Within PBEsol, a Ge dopant on a Si site in cubic BaSi2 (1/32 substitution) is found to have a substitution energy of -0.14 eV. Within r2SCAN, an Y dopant on a W site in wolframite-type MgWO4 (space group P2/c, no. 13) (1/8 substitution) (remark: doubtful: two programs disagree under PBEsol) is found to have a substitution energy of 4.35 eV. Within r2SCAN, a vanadium dopant on a Zn site in ordered Hg0.6Zn0.4Te (space group Cm, no. 8) (1/6 substitution) is found to have a substitution energy of 0.63 eV. Pd substituting for V in scheelite-type YVO4 (space group I41/a) (1 in 8) was studied in HSE06, where its substitution energy equals 11.35 eV. Within SevenNet-0 (machine-learned potential), Bi substituting for Ta (3-fold site) in Ba5Ta4O15 (space group P-3m1) (1 in 4) is found to have a substitution energy of 8.01 eV. Within r2SCAN, a S dopant on a B site (site 2 of 2) in TaNb2AlB8 (space group P6/mmm, no. 191) (1/32 substitution) is found to have a substitution energy of 4.10 eV. Bi substituting for Ge (site 1 of 5) in Sn3Si5C3Ge5 (space group Pm) (1 in 10) was studied in PET-MAD-S 1.6 (machine-learned potential), where its substitution energy equals 1.85 eV. A Sn dopant on an Al site in Nb2WAlC2 (space group P6_3mc, no. 186) (1/8 substitution) was studied in PBEsol, where its substitution energy equals 0.69 eV. Within MACE-MPA-0 (machine-learned potential), a P dopant on a Se site (next to 4 Zn) in ordered Cd0.125Zn0.875S0.75Se0.25 (space group P1, no. 1) (1/4 substitution) is found to have a substitution energy of 1.30 eV. Within PET-OMat-S (machine-learned potential), a Hg dopant on a Zn site in chalcopyrite-type ZnSiP2 (1/10 substitution) is found to have a substitution energy of 1.17 eV. O substituting for F (site 4 of 5) in NaZr2VF11 (space group C2/m) (1 in 22) was studied in rMS-RPBEl (remark: doubtful: it includes the strain energy of another functional's geometry), where its substitution energy equals 1.52 eV. Within PBEsol, a Hg dopant on a Ga site in GaAl2P2Sb (space group I-4m2, no. 119) (1/5 substitution) is found to have a substitution energy of 1.21 eV.